Computed values

Crystal & Space group & Method & DMC atomization energy per atom [eV per atom] \\
\hline
Ca2P2S6 & P21/c & diffusion Monte Carlo on cohesion (with LDA's fixed nodes) & 4.06 \\
Na2Ca3Al2F14 & I213 & diffusion Monte Carlo on cohesion (with LDA's fixed nodes) & 5.226 \\
ZrSe₃ & P2₁/m, #11 & diffusion Monte Carlo on cohesion (with LDA's fixed nodes) & 4.68 \\
K2BaF4 & I41/amd & diffusion Monte Carlo on cohesion (with LDA's fixed nodes) & 4.391 \\